[r2SCAN+U] Cu2Ti5O12 [P21/c]: magnetization M = 0.00 Bohr magnetons per atom
[PBEsol] Ni2In2Ga [P-3m1, #164]: magnetization M = 0.00 Bohr magnetons per atom
[r2SCAN] CuPt-ordered Ga2SbAs [R3m]: magnetization M = 0.00 Bohr magnetons per atom
[r2SCAN+rVV10] MgCdSe2 [I-42d]: magnetization M = 0.00 Bohr magnetons per atom
[r2SCAN+rVV10] K3SnBS5 [Cm, #8]: magnetization M = 0.00 Bohr magnetons per atom
[r2SCAN] Ho3BiS6 [Ia-3, #206] (remark: 4f moments left out): magnetization M = 0.00 Bohr magnetons per atom
[r2SCAN] Ca3CuGa2P3S [R-3m, #166]: magnetization M = 0.00 Bohr magnetons per atom
[r2SCAN] GdGaO3 [Pnma]: magnetization M = 0.00 Bohr magnetons per atom
[r2SCAN+U] Li7Fe11O20 [C2/m, #12] (remark: the magnetic order is undecided): magnetization M = 0.39 Bohr magnetons per atom
[r2SCAN] Li2Pd3B [P4332, #212]: magnetization M = 0.00 Bohr magnetons per atom
[r2SCAN] HfPtGe [P63mc, #186]: magnetization M = 0.00 Bohr magnetons per atom
[r2SCAN+rVV10] La2GaO2Cl [P4/nmm, #129]: magnetization M = 0.00 Bohr magnetons per atom
[r2SCAN] LuPuO4 [C2/m, #12]: magnetization M = 0.50 Bohr magnetons per atom
[r2SCAN] Ba3ZrIr2O9 [P63/mmc]: magnetization M = 0.00 Bohr magnetons per atom
[r2SCAN+rVV10] LiMo3Re3Te8 [P1, #1]: magnetization M = 0.00 Bohr magnetons per atom
[r2SCAN+rVV10] ordered AlSb0.5As0.5 [P-4m2, #115]: magnetization M = 0.00 Bohr magnetons per atom